- Ta3MoSi2C6 (space group P3m1), N substituting for C (site 5 of 6), 1 in 24: DFT (PBEsol) electronic density of states near the Fermi level (within about 0.4 eV) 0.393 states/eV per atom
- Li2MgZnN2 (space group R3m), neutral Zn vacancy, 24-atom cell: DFT (PBEsol) calculated largest energy gap near the Fermi level 1.823 eV, calculated ε(lowest unoccupied) − ε(highest occupied) 0.000 eV
- trigonal C6NbTa3V2 (space group P3m1, trigonal), neutral C vacancy (site 4 of 6), 48-atom cell: HSE06 hybrid DFT electronic density of states near the Fermi level (within about 0.4 eV) 0.322 states/eV per atom
- monoclinic CaF5Mn (space group C2/c, monoclinic): vdW-DF2 (remark: not the ground state) calculated ε(lowest unoccupied) − ε(highest occupied) 0.194 eV
- tetragonal Br2Cl4Cs2Sn (space group I4/mmm, tetragonal), (100) slab, 15.0 Å film: DFT-LDA ionisation energy 6.90 eV
- trigonal As4Cu4Sr3 (space group P-3m1, trigonal), neutral Cu vacancy (3-fold site), 33-atom cell: r2SCAN meta-GGA mean outward displacement of first-shell atoms from the defect site 0.049 angstrom, largest displacement magnitude among host-lattice atoms 0.107 angstrom
- triclinic Mo3S4Se4Ta (space group P1, triclinic): BEEF-vdW electronic density of states near the Fermi level (within about 0.4 eV) 0.304 states/eV per atom
- La3RhPt2In3 (space group P-62m), (10-10) surface, 13.3 Å film: r²SCAN+SOC electronic density of states near the Fermi level (within about 0.2 eV) 0.664 states/eV per atom